We ran HISS on BiSnTi4N2 (space group P-6m2) and found that its D(E) averaged from about 0.4 eV below to about 0.4 eV above EF is 0.390 states/eV per atom.
When Co2V13Ti (space group Cm) (long dopant–dopant distance) is calculated with GGA-PBEsol, the D(E) averaged from about 0.4 eV below to about 0.4 eV above EF is 1.332 states/eV per atom.
When a neutral Ca vacancy in CaRh2GaGe (space group I4mm) (25-atom cell) is calculated with EV93, the D(E) averaged from about 0.4 eV below to about 0.4 eV above EF is 0.417 states/eV per atom.
We ran r²SCAN on Si on the Cu site in tetragonal CuSrO2 (12.5% Si substitution) and found that its D(E) averaged from about 0.4 eV below to about 0.4 eV above EF is 0.242 states/eV per atom.
We ran HSE on a neutral Ga-site vacancy (4-fold site) in Ga2Zn2Y (space group P4/nmm) (30-atom supercell) and found that its D(E) averaged from about 0.4 eV below to about 0.4 eV above EF is 0.254 states/eV per atom.
When Si on the Sb site (site 3 of 3) in AlGa4Sb5 (space group F222) (substitution level 1/15) is calculated with HSE, the D(E) averaged from about 0.4 eV below to about 0.4 eV above EF is 0.342 states/eV per atom.
We ran OFR2 on a neutral Se-on-W antisite (site 2 of 3) in W3TaS2Se6 (space group Pm) (24-atom supercell) and found that its D(E) averaged from about 0.4 eV below to about 0.4 eV above EF is 0.190 states/eV per atom.
When Zr on the Ti site in Ti2HfB4 (space group Immm) (substitution level 1/10) is calculated with HSE, the D(E) averaged from about 0.4 eV below to about 0.4 eV above EF is 0.242 states/eV per atom.
When As substituting for N in Sc2TiSnN (space group P4/mmm) (1 in 6) is calculated with HSE12, the D(E) averaged from about 0.4 eV below to about 0.4 eV above EF is 0.530 states/eV per atom.
When Pd5YMg2 (space group I4/mmm) is calculated with r2SCAN+D3(BJ), the D(E) averaged from about 0.4 eV below to about 0.4 eV above EF is 0.314 states/eV per atom.
We ran r²SCAN on a neutral Ca-on-La antisite in CaLa2Zn (space group Immm) (36-atom cell) and found that its D(E) averaged from about 0.4 eV below to about 0.4 eV above EF is 1.002 states/eV per atom.
We ran GGA-PBEsol on La on the Ca site (site 1 of 2) in Al3Ca2Si4 (space group P21) (substitution level 1/8) and found that its D(E) averaged from about 0.4 eV below to about 0.4 eV above EF is 0.399 states/eV per atom.
We ran WC on Li on the Ti site (6-fold site) in Ti3C2Si MAX phase (16.7% Li substitution) and found that its D(E) averaged from about 0.4 eV below to about 0.4 eV above EF is 0.335 states/eV per atom.
When Bi3AuCa4 (space group P4/mmm) is calculated with GGA-PBEsol, the D(E) averaged from about 0.4 eV below to about 0.4 eV above EF is 0.328 states/eV per atom.
When a neutral Ta vacancy in TaSn2S3Se3 (space group P3m1) (36-atom cell) is calculated with HSE06+D3(BJ), the D(E) averaged from about 0.4 eV below to about 0.4 eV above EF is 0.115 states/eV per atom.
When a neutral Ni-site vacancy in Al2NiPd3Zr2 (space group P3m1) (32-atom supercell) is calculated with r²SCAN, the D(E) averaged from about 0.4 eV below to about 0.4 eV above EF is 0.581 states/eV per atom.